DFT results

With HSE06, as a correction to r2SCAN, we obtain for a (10-10) slab of hexagonal Ba4Ta2O9 (No. 176) an ionisation energy by HSE06 of 4.84 eV and an electron affinity by HSE06 of -0.81 eV. Calculations on the (010) surface of Cd(OH)F (Pmn21) with HSE06, as a correction to r2SCAN+rVV10 yield an ionisation energy by HSE06 of 8.02 eV and an electron affinity by HSE06 at the most stable face of 4.23 eV. With HSE06, as a correction to r2SCAN+rVV10, we obtain for a (1 0 0) slab of orthorhombic CsLaZnTe3 (No. 63) (atoms: as cut) an ionisation energy by HSE06 of 4.74 eV and an electron affinity by HSE06 of 2.62 eV. With HSE06, as a correction to r2SCAN+rVV10, we obtain for a (1 0 0) slab of orthorhombic BiInTe (No. 62) an ionisation energy by HSE06 of 5.42 eV and an electron affinity by HSE06 of 4.46 eV. With HSE06, as a correction to r2SCAN+rVV10, we obtain for a (1 2 1) slab of orthorhombic holmium chromite (HoCrO3) (No. 62) (remark: about 0.3 eV less on a face of like energy; 4f levels left out) an ionisation energy by HSE06 of 6.78 eV and an electron affinity by HSE06 of 2.34 eV. Calculations on the (10-1) surface of Pb2CoWO6 (C2/m) with HSE06, as a correction to r2SCAN+rVV10 yield an ionisation energy by HSE06 of 6.26 eV and an electron affinity by HSE06 of 3.44 eV. In the lab, FeSi2 (β, Cmce) shows an ionisation energy of 4.71 eV (n-type epitaxial film, photoelectron threshold). Calculations on a (1 1 0) slab of beta-iron disilicide with HSE06, as a correction to r2SCAN+rVV10 yield an ionisation energy by HSE06 of 5.10 eV and an electron affinity by HSE06 of 3.47 eV. Calculations on a (1 0 1) slab of monoclinic GaAl2N3 (No. 8) with HSE06, as a correction to r2SCAN+rVV10 yield an ionisation energy by HSE06 of 6.60 eV and an electron affinity by HSE06 at the most stable face of 1.69 eV. Calculations on a (1 0 0) slab of cubic Pb3GeTe4 (No. 221) with HSE06, as a correction to r2SCAN+rVV10 (remark: from the mean of two faces 0.6 eV apart; the crystal distorts in a learned potential) yield an ionisation energy by HSE06 of 4.45 eV and an electron affinity by HSE06 of 3.86 eV. With HSE06, as a correction to r2SCAN, we obtain for a (1 0 -1) slab of two-layer pseudowollastonite (calcium metasilicate) (No. 15) (atoms: as cut, against: GaN) an ionisation energy by HSE06 of 8.84 eV and an electron affinity by HSE06 of 2.30 eV. With HSE06, as a correction to r2SCAN+rVV10, we obtain for a (11-20) slab of rhombohedral CdInAsS (No. 160) an ionisation energy by HSE06 of 5.42 eV and an electron affinity by HSE06 at the most stable face of 4.41 eV. Calculations on the (101) surface of CuInTeS (I212121) with HSE06, as a correction to r2SCAN+rVV10 (remark: from the mean of two faces 0.4 eV apart; about 0.3 eV less on a face of like energy) yield an ionisation energy by HSE06 of 5.48 eV and an electron affinity by HSE06 at the most stable face of 4.47 eV. With HSE06, as a correction to r2SCAN+rVV10, we obtain for a (1 1 0) slab of orthorhombic NaSi2N3 (No. 36) an ionisation energy by HSE06 of 5.09 eV and an electron affinity by HSE06 at the most stable face of -0.72 eV. With HSE06, as a correction to r2SCAN+rVV10, we obtain for a (0 1 0) slab of orthorhombic KCu2NbSe4 (No. 40) an ionisation energy by HSE06 of 4.97 eV and an electron affinity by HSE06 at the most stable face of 2.75 eV. With HSE06, as a correction to r2SCAN+rVV10, we obtain for a (0 0 1) slab of orthorhombic Bi3NbO7 (No. 20) (remark: from the mean of two faces 1.1 eV apart; about 1.3 eV less on a face of like energy) an ionisation energy by HSE06 of 5.68 eV and an electron affinity by HSE06 at the most stable face of 2.67 eV. Calculations on a (1 0 0) slab of orthorhombic Hg2ZnS3 (No. 36) with HSE06, as a correction to r2SCAN+rVV10 yield an ionisation energy by HSE06 of 6.27 eV and an electron affinity by HSE06 at the most stable face of 4.98 eV. With HSE06, as a correction to r2SCAN+rVV10, we obtain for the (100) surface of Ga2Si2O7 (P21/c) an ionisation energy by HSE06 of 9.95 eV and an electron affinity by HSE06 of 4.10 eV. Measurements on CdTe (F-43m) find an ionisation energy of 5.9 eV (photoemission threshold) and an electron affinity of 4.28 eV (p-type). With HSE06, as a correction to r2SCAN+rVV10, we obtain for the (10-12) surface of cinnabar CdTe (P3121) an ionisation energy by HSE06 of 5.65 eV and an electron affinity by HSE06 at the most stable face of 4.59 eV. With HSE06, as a correction to r2SCAN+rVV10, we obtain for a (1 0 0) slab of spinel cadmium indate (No. 227) an ionisation energy by HSE06 of 6.91 eV and an electron affinity by HSE06 at the most stable face of 4.34 eV. With HSE06, as a correction to r2SCAN, we obtain for a (0 0 1) slab of triclinic AuSc3O6 (No. 2) an ionisation energy by HSE06 of 7.99 eV and an electron affinity by HSE06 of 4.42 eV. With HSE06, as a correction to r2SCAN+rVV10, we obtain for a (1 1 0) slab of orthorhombic BaTe2O6 (No. 63) an ionisation energy by HSE06 of 6.57 eV and an electron affinity by HSE06 of 3.15 eV. Calculations on a (0001) slab of rhombohedral Ge3As2Se6 (No. 166) with HSE06, as a correction to r2SCAN+rVV10 yield an ionisation energy by HSE06 of 4.67 eV and an electron affinity by HSE06 at the most stable face of 4.18 eV. Calculations on a (0 1 0) slab of monoclinic AgBi5Nb4O18 (No. 8) with HSE06, as a correction to r2SCAN+rVV10 (remark: from the mean of two faces 1.7 eV apart) yield an ionisation energy by HSE06 of 6.34 eV and an electron affinity by HSE06 of 2.89 eV. Calculations on a (1 1 0) slab of monoclinic La4PtO8 (No. 12) with HSE06, as a correction to r2SCAN+U+rVV10 (remark: the crystal distorts in a learned potential) yield an ionisation energy by HSE06 of 4.08 eV and an electron affinity by HSE06 of 0.49 eV.